First-principles data

When cubic Li3TlTiS4 (P-43m) is calculated with r2SCAN+rVV10, the calculated minimum direct energy gap is 2.91 eV and the bandgap calculated with spin–orbit coupling (SOC) is 2.84 eV. We ran r2SCAN+rVV10 on rhombohedral BaCaTe2 (R-3m) and found that its principal component of the electric field gradient at the barium site is -1.95 ×10²¹ V/m², its η of the EFG at Ba is 0.00, its modulus of the barium nuclear quadrupole coupling e²Qq/h is 11.1 MHz, its maximum barium nuclear quadrupole resonance (NQR) frequency is 5.56 MHz, its principal component of the electric field gradient at the calcium site is 0.35 ×10²¹ V/m² and its η of the EFG at Ca is 0.00. We ran r2SCAN+rVV10 on BAsO3 (P-1) and found that its energy above the convex hull is 59 meV per atom, its cohesive energy per atom is 5.46 eV per atom and its density is 3.60 g/cm3. When hexagonal MoTeSe (P-6m2) is calculated with r2SCAN+rVV10, the mean atomic volume is 23.0 Å3/atom. We ran r2SCAN on monoclinic Ba3B6O11F2 (P21) and found that its 44 component of the elastic stiffness tensor in Voigt notation is 64.5 GPa, its 55 component of the elastic stiffness tensor in Voigt notation is 56.1 GPa, its 66 component of the elastic stiffness tensor in Voigt notation is 44.6 GPa, its 15 component of the elastic stiffness tensor in Voigt notation is 22.5 GPa, its 25 component of the elastic stiffness tensor in Voigt notation is 9.0 GPa and its 35 component of the elastic stiffness tensor in Voigt notation is 5.8 GPa. When orthorhombic Mn3Pd7Cu2 (Fmmm) is calculated with r2SCAN, the Mn–Pd nearest-neighbor distance is 2.66 Å, the Pd–Cu nearest-neighbor distance is 2.67 Å and the smallest palladium–palladium separation d_min is 2.72 Å. When hexagonal LaIrSnH2 (P63/mmc) is calculated with r2SCAN, the magnetic moment per atom is 0.06 μB/atom. When orthorhombic Rb2TiF5 (Immm) is calculated with r2SCAN+U, the E_form is -3.40 eV per atom. When rhombohedral Cs3Rb3VBr8 (R-3m) is calculated with r2SCAN+U+rVV10, the valence-band effective DOS at 300 K is 1.2e+21 cm⁻³, the splitting between the top valence band and the next same-spin band is 0.00 eV and the energy distance to the opposite-spin VBM is 1.62 eV. When NaAlSeS (Cc) is calculated with r2SCAN, the mean Bader effective charge QB of Na is 0.86 e, the mean Bader effective charge QB of Al is 2.30 e, the mean Bader effective charge QB of Se is -1.55 e and the mean Bader effective charge QB of S is -1.61 e. We ran r2SCAN on CaGdO2 (R-3m) and found that its largest local spin moment inside an integration sphere is 6.96 Bohr magnetons. We ran r2SCAN+rVV10 on tetragonal TlSe (I4/mcm) and found that its electron band mass is 0.23 m_0. Experimentally, it has an electron mass of 0.3 m_e (tetragonal, density-of-states). We ran r2SCAN on tetragonal Nb4Mn5Al (P4/mmm) and found that its real part of the dielectric function at 633 nm is 5.5 and its ε″(633 nm) is 33. We ran r2SCAN+rVV10 on BaSm2Te4 (Pnma) and found that its a-axis hole effective mass is 0.27 m_0, its c-axis hole mass mh,c is 0.95 m_0 and its hole effective mass along [010] is 1.5 m_0. When the 193Ir Mössbauer parameters of tetragonal IrPtGa4 (I41/amd) is calculated with r2SCAN, the Ir isomer shift δ (vs. Ir metal) is 0.88 mm/s. When orthorhombic Y2Ge5 (Pmmn) is calculated with r2SCAN, the average Bader volume of Y is 15.6 Å³ and the average Bader volume of Ge is 23.2 Å³.